Computed values

TlS (P-62m) / r²SCAN+rVV10 / density: 6.81 g/cm³ / cohesive energy: 2.99 eV/atom [measured: TlS (tetragonal, I4/mcm): density = 7.62 g/cm³]
Mn3KCsS4 (C2/m) / r2SCAN meta-GGA / density: 3.41 g/cm³ / energy above competing phases: 9 meV/atom / cohesive energy: 3.87 eV/atom